Task: estimate the r2SCAN on HSE06 geometries result for the complex formed by a substitutional tungsten impurity at the hafnium site and a substitutional magnesium impurity at the hafnium site in HfZrO4 (#7) (polar orthorhombic phase, Hf and Zr in alternate (001) planes, charge -2, spin 1, about C1 symmetry, nucleus: O with 1 W at 2.06 Å, 1 Hf at 2.13 Å and 1 Zr at 2.14 Å, 2.06 Å from the atom with the most spin) (remark: in a test radical the isotropic part was over 25% off the all-electron value).
Answer: isotropic hyperfine interaction with the oxygen-17 nucleus -1.97 MHz and anisotropic ¹⁷O hyperfine coupling constant b (A∥ = a + 2b) 1.91 MHz

Q: What does PBEsol on HSE06 geometries give for the complex formed by a substitutional magnesium impurity at the aluminum site and a substitutional chlorine impurity at the oxygen site in corundum (Al2O3) (charge +1, spin 1/2, about C1 symmetry, nucleus: O with 3 Al at 1.85 to 1.96 Å and 1 Mg at 2.22 Å, 2.65 Å from the atom with the most spin) (remark: this charge is never the stable one)?
A: The isotropic hyperfine interaction with the oxygen-17 nucleus is -2.58 MHz, the anisotropic ¹⁷O hyperfine coupling constant b (A∥ = a + 2b) is -6.77 MHz, the electric quadrupole interaction constant eQV_zz/h of O-17 is 2.84 MHz and the net spin within the atom's Voronoi cell is 0.041 electrons.

Task: estimate the r2SCAN on HSE06 geometries result for Ba on Hf's site next to Zr on Hf's site in monoclinic HfO2 (P21/c) (charge -1, spin 1/2, about C1 symmetry, nucleus: O with 1 O at 2.04 Å and 4 Hf at 2.12 to 2.74 Å, with the most spin) (remark: this charge is never the stable one; in a test radical the isotropic part was over 25% off the all-electron value).
Answer: isotropic hyperfine interaction with the oxygen-17 nucleus -110 MHz and anisotropic ¹⁷O hyperfine coupling constant b (A∥ = a + 2b) -82.3 MHz

Task: estimate the PBEsol on HSE06 geometries result for the complex formed by a substitutional gallium impurity at the silicon site and a substitutional aluminum impurity at the silicon site in alpha-quartz SiO2 (#154) (charge -1, spin 1/2, about C1 symmetry, nucleus: O with 1 Si at 1.58 Å and 1 Al at 1.70 Å, 2.71 Å from the atom with the most spin).
Answer: isotropic hyperfine interaction with the oxygen-17 nucleus -0.92 MHz, anisotropic ¹⁷O hyperfine coupling constant b (A∥ = a + 2b) -10.0 MHz, electric quadrupole interaction constant eQV_zz/h of O-17 -3.11 MHz and net spin within the atom's Voronoi cell 0.062 electrons

Q: What does hybrid DFT (HSE06) give for a substitutional technetium impurity at the magnesium site in rocksalt MgO (charge +1, spin 1, about D4h symmetry, nucleus: O with 1 Tc at 2.12 Å and 5 Mg at 2.12 Å, 2.12 Å from the atom with the most spin, mean of 4 alike)?
A: The isotropic hyperfine interaction with the oxygen-17 nucleus is -0.21 MHz, the anisotropic ¹⁷O hyperfine coupling constant b (A∥ = a + 2b) is -3.16 MHz, the electric quadrupole interaction constant eQV_zz/h of O-17 is -2.87 MHz, the EFG asymmetry parameter η is 0.51, the net spin within the atom's Voronoi cell is 0.033 electrons and the local p-channel spin population (PAW-sphere projection) is 0.014 electrons.

Task: estimate the r2SCAN on HSE06 geometries result for the complex formed by a substitutional zirconium impurity at the gallium site and a substitutional iron impurity at the gallium site in beta-Ga2O3 (charge +1, spin 5/2, on the Ga site with 6 O at a mean 2.00 Å and the Ga site with 6 O at a mean 2.00 Å, about C1 symmetry, nucleus: O with 2 Ga at 1.84 to 1.95 Å and 1 Fe at 1.92 Å, 1.92 Å from the atom with the most spin) (remark: in a test radical the isotropic part was over 25% off the all-electron value).
Answer: isotropic hyperfine interaction with the oxygen-17 nucleus -16.4 MHz and anisotropic ¹⁷O hyperfine coupling constant b (A∥ = a + 2b) -2.60 MHz

Q: What does r2SCAN on HSE06 geometries give for Mn on Zr's site in monoclinic ZrO2 (P21/c) (charge 0, spin 3/2, about C1 symmetry, nucleus: O with 1 Mn at 2.03 Å and 3 Zr at 2.18 to 2.29 Å, 2.03 Å from the atom with the most spin) (remark: in a test radical the isotropic part was over 25% off the all-electron value)?
A: The isotropic hyperfine interaction with the oxygen-17 nucleus is 0.11 MHz and the anisotropic ¹⁷O hyperfine coupling constant b (A∥ = a + 2b) is 1.66 MHz.

Q: What does r2SCAN on HSE06 geometries give for Zn on Ge's site in rutile GeO2 (P42/mnm) (charge +1, spin 3/2, about C2h symmetry, nucleus: O with 2 Ge at 1.86 Å and 1 Zn at 1.95 Å, 2.84 Å from the atom with the most spin, mean of 2 alike) (remark: in a test radical the isotropic part was over 25% off the all-electron value)?
A: The isotropic hyperfine interaction with the oxygen-17 nucleus is -8.92 MHz and the anisotropic ¹⁷O hyperfine coupling constant b (A∥ = a + 2b) is -3.62 MHz.

Task: estimate the PBEsol on HSE06 geometries result for the complex formed by a vacancy on the zirconium sublattice and a substitutional fluorine impurity at the oxygen site in zircon (ZrSiO4) (charge 0, spin 1/2, about C1 symmetry, nucleus: O with 1 Si at 1.61 Å and 2 Zr at 2.15 to 2.28 Å, 2.72 Å from the atom with the most spin) (remark: this charge is never the stable one).
Answer: isotropic hyperfine interaction with the oxygen-17 nucleus -0.62 MHz, anisotropic ¹⁷O hyperfine coupling constant b (A∥ = a + 2b) -6.90 MHz and net spin within the atom's Voronoi cell 0.041 electrons

Q: What does PBEsol on HSE06 geometries give for the complex formed by a vacancy on the oxygen sublattice and a substitutional fluorine impurity at the oxygen site in hafnon (HfSiO4) (charge 0, spin 1/2, about Cs symmetry, nucleus: O with 1 Si at 1.63 Å and 2 Hf at 2.13 to 2.24 Å, 2.97 Å from the atom with the most spin) (remark: this charge is never the stable one)?
A: The isotropic hyperfine interaction with the oxygen-17 nucleus is -7.70 MHz, the anisotropic ¹⁷O hyperfine coupling constant b (A∥ = a + 2b) is -1.24 MHz and the net spin within the atom's Voronoi cell is 0.013 electrons.

Task: estimate the DD-PBE0 on HSE06 geometries result for a substitutional nickel impurity at the yttrium site in cubic Y2O3 (#206) (charge -2, spin 1/2, on the Y site with 6 O at a mean 2.28 Å, about C1 symmetry, nucleus: O with 3 Y at 2.16 to 2.22 Å, 2.95 Å from the atom with the most spin).
Answer: isotropic hyperfine interaction with the oxygen-17 nucleus -4.55 MHz, anisotropic ¹⁷O hyperfine coupling constant b (A∥ = a + 2b) -1.96 MHz, electric quadrupole interaction constant eQV_zz/h of O-17 -0.89 MHz and net spin within the atom's Voronoi cell 0.010 electrons